Formula; System; Theory; Relative electronic energy of the triplet (singlet = 0) [eV]
gaseous Ru(NH2)3⁻; singlet, anion of: triamidoruthenium; PBE0-D3(BJ)//ωB97X-D3(BJ); 0.63